HfIr₂Zn (Fm3̄m)
functional: GGA-PBEsol
remark: doubtful
average DOS within approximately ±0.4 eV of the Fermi level: 0.166 states/eV per atom

NiPt₂Y₃ (P2₁/m), Ca replacing Y (next to 1 Ni and 6 Pt), 1 in 12
functional: GGA-PBEsol
average DOS within approximately ±0.4 eV of the Fermi level: 0.621 states/eV per atom

ordered Hf₂Ge₀.₅Si₀.₅ (I422), neutral Hf vacancy, 24-atom cell
functional: vdW-DF-C09
average DOS within approximately ±0.4 eV of the Fermi level: 0.689 states/eV per atom

AlGa₅Sn (P4/mmm), In replacing Sn, 1 in 4
functional: DFT-LDA
average DOS within approximately ±0.4 eV of the Fermi level: 0.396 states/eV per atom

CaNi3Si2 (P6/mmm), neutral N interstitial, 36-atom cell
functional: r²SCAN
average DOS within approximately ±0.4 eV of the Fermi level: 0.488 states/eV per atom

Fe₂MnNSn (P4/mmm), Ga replacing Sn, 12.5% Ga
functional: LDA+SOC
remark: doubtful
average DOS within approximately ±0.4 eV of the Fermi level: 1.189 states/eV per atom

Ta2Mo2S3Se5 (P3m1), neutral S-on-Se antisite (site 1 of 5), 48-atom cell
functional: HISS
average DOS within approximately ±0.4 eV of the Fermi level: 0.302 states/eV per atom

Nb6FeRh (Pm-3)
functional: OFR2
average DOS within approximately ±0.4 eV of the Fermi level: 0.833 states/eV per atom

NbS₂Se₂Ti (C2/m)
functional: rMS-RPBEl
average DOS within approximately ±0.4 eV of the Fermi level: 0.438 states/eV per atom

Cu₃LiMnSe₄ (P4̄3m)
functional: GGA-PBEsol
average DOS within approximately ±0.4 eV of the Fermi level: 0.431 states/eV per atom
spin polarization near the Fermi level: 84.36 %
maximum atom-resolved spin moment: 3.066 μ_B

Al₄Co₂Rh (R3̄m), neutral Al self-interstitial, 28-atom cell
functional: HSE
average DOS within approximately ±0.4 eV of the Fermi level: 0.240 states/eV per atom

ordered W₀.₆Mo₀.₄Si₂ (I4/mmm), Sb replacing Si (site 2 of 5), 5% Sb
functional: GGA-PBEsol
average DOS within approximately ±0.4 eV of the Fermi level: 0.165 states/eV per atom